First-principles data

Substitutional sodium on the hafnium site (Na_Hf) in monoclinic HfO2 (total magnetic moment 3 μB for q = +2 and 2 μB for q = +1) was studied in DD-r²SCAN + one-dimensional multiphonon theory with HSE06 coupling (remark: the spin is unsure; the same atoms are lower as another defect; the host also self-traps holes; from an extrapolated curve; such values missed their lab check badly, and real capture can be far faster), where its direct multiphonon capture cross-section at 300 K (hole capture at charge +1) equals 5.3e-17 cm².